Simulation summary

Zr5Ge4 (P63/mcm), neutral H interstitial, 36-atom cell by r2SCAN -> maximum host-atom displacement 0.165 angstrom
P1 Si1 (R3m), ultrathin sheet, 1 layer thick by r2SCAN -> CBM depth below vacuum 4.47 eV